MgHgSe2 (I-42d, #122), uniaxial strain ε = +2% along [001] by LDA -> lowest ω_opt(Γ) (< 0 if imaginary) 19.20 cm⁻¹
Sc2InAl3N6 (P-3m1, #164) by r2SCAN -> formation energy from the elements -1.37 eV/atom
CsBC (P-6m2, #187) by PBEsol -> D(E) averaged from about 0.2 eV below to about 0.2 eV above EF 0.108 states/eV per atom, VRH Young's modulus 195.0 GPa, elastic modulus C11 340.6 GPa, elastic modulus C13 -1.45 GPa, elastic modulus C33 200.9 GPa, elastic modulus C44 41.59 GPa
HfZrSe2Te2 (P-3m1) by HSE06+D3(BJ) -> lowest ω_opt(Γ) (< 0 if imaginary) 31.87 cm⁻¹
GaAl3N2P2 (P3m1, #156) by MS0 -> atomic volume 15.4 Å³ per atom
Ga3Al2N2As3 (I-4m2, #119), in the Ga3Al2N2P3 lattice by r2SCAN -> D(E) averaged from about 0.2 eV below to about 0.2 eV above EF 0.062 states/eV per atom
ScZrCu4Ga2 (P-6m2, #187) by MACE-MPA-0 (machine-learned potential) -> lowest ω_opt(Γ) (< 0 if imaginary) 86.95 cm⁻¹
Sn2Ge7Si3 (P3m1, #156), applied [1-100]–[11-20] shear of +4.5% by SG4 -> strain energy 4.566 meV atom⁻¹, shear stress component 1.341 GPa
Sr4CdS5 (I4/mmm, #139) by WC -> atomic volume 25.5 Å³ per atom
Zn2SiO4 (Cmc21) by r2SCAN+D4 -> conduction-band effective mass 0.30 m₀
Ga2AlBP4 (R3m), on the lattice of Ga2AlBAs4 by PET-OMAD-S (machine-learned potential) (remark: without LO-TO splitting) -> highest phonon wavenumber at q = 0 (without LO–TO splitting) 639 cm⁻¹
VMnGa (I4mm, #107), uniaxial strain ε = -1.5% along [001] by PBEsol -> D(E) averaged from about 0.2 eV below to about 0.2 eV above EF 1.053 states/eV per atom, mean carrier speed at the Fermi energy 2.088 10⁵ m/s, strain energy 1.800 meV atom⁻¹, axial stress under uniaxial loading (tensile positive) -3.087 GPa
BaS2 (Immm, #71), (010) in-plane biaxial strain of +2.4% by r2SCAN -> lowest ω_opt(Γ) (< 0 if imaginary) 98.30 cm⁻¹
YCrF6 (R-3, #148) by r2SCAN+rVV10 -> atomic volume 16.8 Å³ per atom
HfTiVN3 (Imm2, #44) by HSE06 -> atomic volume 9.9 Å³ per atom
Ca2RhAgN (P4/mmm) by PBEsol -> electron-phonon resistivity at 300 K 8.1 micro-ohm cm
Ru3CuAl4 (P4/mmm) by r2SCAN+SOC -> formation energy from the elements -0.67 eV/atom
RbNa2Sc3Se6 (Cm) by PET-OMAD-S (machine-learned potential) -> formation energy from the elements -1.55 eV/atom
monoclinic HfO2, P = 6 GPa by HSE06 -> computed VBM–CBM gap 5.80 eV; vs lab value: HfO2 (monoclinic, P21/c) at ambient pressure: band gap 5.8 eV
ZrPdNiSn (F-43m, #216) by r2SCAN -> a 6.446 Å, ρ_calc 9.303 g/cm^3, average nearest-neighbour interatomic distance 2.791 Å
LiYRhBi (F-43m) by LDA -> formation energy from the elements -0.74 eV/atom
Pt3Pd3Ag3In2Ga (Cmm2, #35) by PBEsol -> a 4.204 Å, b lattice parameter 12.54 Å, c-axis lattice parameter 7.245 Å, ρ_calc 13.28 g/cm^3, average nearest-neighbour interatomic distance 2.704 Å
MgCdSn2P2As2 (P1, #1), uniaxial strain ε = +3% along [100] by PBEsol -> computed lowest direct bandgap 0.344 eV
Cs2NaAlBr6 (Fm-3m, #225) by HSE06 -> formation energy from the elements -1.68 eV/atom